Simulation summary

[HLE17] tetragonal Mg4 Ni1 Tl1 [I422, tetragonal]: electronic DOS in a window of about ±0.2 eV centered on the Fermi energy = 0.372 states/eV per atom
[DFT-PBEsol] YCo2Si2 [I4/mmm]: electronic DOS in a window of about ±0.2 eV centered on the Fermi energy = 0.560 states/eV per atom
[SOGGA11] monoclinic Ag2 Al1 [C2/c, monoclinic], on the lattice of Ag2In: electronic DOS in a window of about ±0.2 eV centered on the Fermi energy = 0.357 states/eV per atom
[DFT-PBEsol] tetragonal Au1 In4 Pd1 [P4/mmm, tetragonal]: electronic DOS in a window of about ±0.2 eV centered on the Fermi energy = 0.330 states/eV per atom, Drude plasma energy ħω_p averaged over directions = 7.409 eV, intraband plasma energy for polarisation parallel to the basal plane = 7.501 eV, free-carrier plasma energy in the c direction = 7.221 eV, direction-averaged resistivity scaling figure of merit (ρ_0λ) = 10.70 10⁻¹⁶ Ω m², in-plane ρ_0 × λ (⊥ c) = 10.45 10⁻¹⁶ Ω m²
[DFT (LDA)] Ga2NSb [Pmc21]: electronic DOS in a window of about ±0.2 eV centered on the Fermi energy = 0.200 states/eV per atom
[DFT-HSE06] tetragonal La2 P1 Te1 [P4/mmm, tetragonal]: electronic DOS in a window of about ±0.2 eV centered on the Fermi energy = 0.295 states/eV per atom, mean carrier speed at the Fermi energy = 8.443 10⁵ m/s
[WC] ZrTi3Zn4 [P4mm]: electronic DOS in a window of about ±0.2 eV centered on the Fermi energy = 0.819 states/eV per atom
[DFT-PBEsol] VMoIrCu [Pmmm]: electronic DOS in a window of about ±0.2 eV centered on the Fermi energy = 0.677 states/eV per atom, mean carrier speed at the Fermi energy = 4.211 10⁵ m/s, G_H = 112.8 GPa, Young's modulus E in the Hill approximation = 296.2 GPa, Drude plasma energy ħω_p averaged over directions = 5.725 eV, direction-averaged resistivity scaling figure of merit (ρ_0λ) = 8.103 10⁻¹⁶ Ω m²
[HISS+SOC] monoclinic Mo1 S4 Sn1 [Cm, monoclinic], on the lattice of SnMoSe4: electronic DOS in a window of about ±0.2 eV centered on the Fermi energy = 0.212 states/eV per atom
[PBEsol+SOC] tetragonal Al3 Mn4 Si1 [P4/mmm, tetragonal]: electronic DOS in a window of about ±0.2 eV centered on the Fermi energy = 0.826 states/eV per atom, maximum local spin moment = 1.915 Bohr magnetons, maximum absolute local orbital moment = 0.044 Bohr magnetons
[r2SCAN+SOC] tetragonal Pt1 Rh2 V3 [P4/mmm, tetragonal]: electronic DOS in a window of about ±0.2 eV centered on the Fermi energy = 0.974 states/eV per atom
[DFT-HSE06] orthorhombic Hf1 N1 Nb1 [Pmn2₁, orthorhombic]: electronic DOS in a window of about ±0.2 eV centered on the Fermi energy = 0.168 states/eV per atom
[SCAN+rVV10] monoclinic Nb1 Si6 Ta1 Zr1 [P2, monoclinic]: electronic DOS in a window of about ±0.2 eV centered on the Fermi energy = 0.211 states/eV per atom
[DFT-PBEsol] SrAg2InGe [Imm2]: electronic DOS in a window of about ±0.2 eV centered on the Fermi energy = 0.415 states/eV per atom, G_H = 25.41 GPa, Young's modulus E in the Hill approximation = 67.30 GPa, ν (Hill average) = 0.324, aggregate compressional wave velocity V_P = 3.679 km/s, S-wave velocity of the polycrystalline material = 1.877 km/s
[DFT-PBEsol] orthorhombic Ca1 Rh2 Sr1 Zn1 [Imm2, orthorhombic]: electronic DOS in a window of about ±0.2 eV centered on the Fermi energy = 0.579 states/eV per atom, G_H = 29.16 GPa, Young's modulus E in the Hill approximation = 77.63 GPa, ν (Hill average) = 0.331, aggregate compressional wave velocity V_P = 4.246 km/s, S-wave velocity of the polycrystalline material = 2.134 km/s
[DFT-PBEsol] Cu2As [P4/nmm]: electronic DOS in a window of about ±0.2 eV centered on the Fermi energy = 0.326 states/eV per atom, Drude plasma energy ħω_p averaged over directions = 6.326 eV, intraband plasma energy for polarisation parallel to the basal plane = 6.695 eV, free-carrier plasma energy in the c direction = 5.512 eV, direction-averaged resistivity scaling figure of merit (ρ_0λ) = 10.26 10⁻¹⁶ Ω m², in-plane ρ_0 × λ (⊥ c) = 9.467 10⁻¹⁶ Ω m²
[DFT-HSE06] tetragonal Ru2 Ta1 Zr1 [P4/mmm, tetragonal]: electronic DOS in a window of about ±0.2 eV centered on the Fermi energy = 0.602 states/eV per atom, mean carrier speed at the Fermi energy = 4.792 10⁵ m/s
[HSE12] cubic Al3 Ge1 [Pm3̄m, cubic]: electronic DOS in a window of about ±0.2 eV centered on the Fermi energy = 0.331 states/eV per atom
[HISS] MnNi5 [Cmmm], +3.38% shear strain between [100] and [010]: electronic DOS in a window of about ±0.2 eV centered on the Fermi energy = 0.248 states/eV per atom, spin polarization ratio near the Fermi energy = -8.86 %, maximum local spin moment = 4.309 Bohr magnetons
[r2SCAN-L] tetragonal Nb1 Pt2 Zn1 [P4/mmm, tetragonal], on the lattice of MgNbPt2: electronic DOS in a window of about ±0.2 eV centered on the Fermi energy = 0.416 states/eV per atom
[DFT-r2SCAN] tetragonal Al1 Ni2 [I4/mmm, tetragonal], on the lattice of Pt2Al: electronic DOS in a window of about ±0.2 eV centered on the Fermi energy = 0.723 states/eV per atom, mean carrier speed at the Fermi energy = 3.820 10⁵ m/s, Drude plasma energy ħω_p averaged over directions = 5.028 eV, intraband plasma energy for polarisation parallel to the basal plane = 4.896 eV, free-carrier plasma energy in the c direction = 5.282 eV, direction-averaged resistivity scaling figure of merit (ρ_0λ) = 9.499 10⁻¹⁶ Ω m²
[DFT (LDA)] hexagonal Ge2 Hf1 [P6₂22, hexagonal]: electronic DOS in a window of about ±0.2 eV centered on the Fermi energy = 0.361 states/eV per atom
[WC] tetragonal Ag5 Al1 [P4/mmm, tetragonal]: electronic DOS in a window of about ±0.2 eV centered on the Fermi energy = 0.292 states/eV per atom
[DFT-r2SCAN] rhombohedral S2 Se2 Ti1 W1 [R3m, rhombohedral], on the lattice of WSnS2Se2: electronic DOS in a window of about ±0.2 eV centered on the Fermi energy = 0.413 states/eV per atom
[DFT-PBEsol] tetragonal Al1 Ge1 Mg6 [P4/mmm, tetragonal]: electronic DOS in a window of about ±0.2 eV centered on the Fermi energy = 0.420 states/eV per atom
[LDA (VWN)] Zr2ZnN [R-3m]: electronic DOS in a window of about ±0.2 eV centered on the Fermi energy = 0.602 states/eV per atom, mean carrier speed at the Fermi energy = 3.287 10⁵ m/s
[DFT (LDA)] orthorhombic Al3 Mo2 [Fdd2, orthorhombic]: electronic DOS in a window of about ±0.2 eV centered on the Fermi energy = 0.692 states/eV per atom
[DFT-r2SCAN] TaRh2Zn [Fm-3m]: electronic DOS in a window of about ±0.2 eV centered on the Fermi energy = 0.684 states/eV per atom, mean carrier speed at the Fermi energy = 3.237 10⁵ m/s, Drude plasma energy ħω_p averaged over directions = 3.872 eV, direction-averaged resistivity scaling figure of merit (ρ_0λ) = 12.34 10⁻¹⁶ Ω m²
[DFT-HSE06] monoclinic As2 Ba1 Ni2 [C2/m, monoclinic]: electronic DOS in a window of about ±0.2 eV centered on the Fermi energy = 0.478 states/eV per atom
[r2SCAN+rVV10] hexagonal B1 P2 Ti6 [P6̄2m, hexagonal]: electronic DOS in a window of about ±0.2 eV centered on the Fermi energy = 0.327 states/eV per atom
[optB88-vdW] rhombohedral Ba1 In1 Pt2 [R3̄m, rhombohedral]: electronic DOS in a window of about ±0.2 eV centered on the Fermi energy = 0.415 states/eV per atom, mean carrier speed at the Fermi energy = 5.641 10⁵ m/s
[DFT-HSE06] monoclinic B1 Ni2 [C2/m, monoclinic]: electronic DOS in a window of about ±0.2 eV centered on the Fermi energy = 0.304 states/eV per atom